vdW-DF-C09 run on rhombohedral ScNbC2 (space group R-3m, no. 166) finished: Fermi-level density of states = 0.160 states/eV per atom, avg. Fermi velocity vF = 5.448 10⁵ m/s
DFT (PBE) run on NiSi2 (space group I4/mmm) finished: Fermi-level density of states = 0.572 states/eV per atom, avg. Fermi velocity vF = 6.241 10⁵ m/s, total energy relative to the CaF₂-type structure = 364.1 meV per atom
DFT (PBE) run on tetragonal PtNi3Al4 (space group P4/mmm, no. 123), (001) plane strained biaxially by +1.6% finished: Fermi-level density of states = 0.410 states/eV per atom, mean in-plane stress σ∥ (positive = tensile) = 1.055 GPa
DFT (PBEsol) run on cubic FePdAgIn (space group F-43m, no. 216) finished: Fermi-level density of states = 0.679 states/eV per atom, avg. Fermi velocity vF = 4.076 10⁵ m/s, DOS spin polarization near EF = -52.60 %, maximum spin magnetic moment on a single atom = 3.074 μ_B
DFT (PBE) run on orthorhombic cobalt monoboride (CoB) (space group Cmcm, no. 63), uniaxial strain ∥ [100]: +1.2% finished: Fermi-level density of states = 0.357 states/eV per atom, avg. Fermi velocity vF = 3.115 10⁵ m/s, strain energy = 0.905 meV per atom, uniaxial tensile stress (negative in compression) = 3.178 GPa
LAK run on trigonal Ti2Se3Te (space group P3m1, no. 156), (0001) plane strained biaxially by +1% finished: Fermi-level density of states = 0.356 states/eV per atom
DFT (PBEsol) run on W (space group Im-3m) finished: Fermi-level density of states = 0.453 states/eV per atom, avg. Fermi velocity vF = 8.248 10⁵ m/s, polycrystalline shear modulus in the Voigt-Reuss-Hill approximation = 157.7 GPa, VRH-averaged elastic modulus E = 407.4 GPa, c11 = 548.6 GPa, c12 = 213.8 GPa; vs measured: shear modulus = 160 GPa (isotropic-solid value), Young's modulus = 411 GPa (isotropic), C11 = 533 GPa (bcc), C12 = 199 GPa (single crystal, 298 K)
DFT-LDA run on hexagonal MoNbTe4 (space group P-6m2, no. 187) finished: Fermi-level density of states = 0.625 states/eV per atom
DFT-LDA run on trigonal Ba2TiNbO6 (space group P-3m1, no. 164) (remark: doubtful) finished: Fermi-level density of states = 0.080 states/eV per atom
DFT (PBE) run on β-titanium finished: Fermi-level density of states = 2.207 states/eV per atom, avg. Fermi velocity vF = 2.957 10⁵ m/s
r2SCAN+SOC run on hexagonal MgSn3 (space group P63/mmc, no. 194) finished: Fermi-level density of states = 0.545 states/eV per atom
DFT (PBE) run on ZrTaNbVC4 (space group R3m) finished: Fermi-level density of states = 0.425 states/eV per atom